First-principles data

Within MS-PBEl, TaNbCN in P2₁/m is found to have a calculated energy band gap of 0.00 eV.
zircon-type bismuth vanadate (-0.8% isotropic strain within the (100) plane) was studied in DFT-PBEsol, where its calculated energy band gap equals 2.46 eV.
Bi₂TeO₆ in Cmce was studied in revM11, where its calculated energy band gap equals 7.71 eV.
Mn2PdNiSb2 in R3m (+2% biaxial strain in the (0001) plane, other dimensions held) was studied in DFT-PBEsol, where its calculated energy band gap equals 0.00 eV.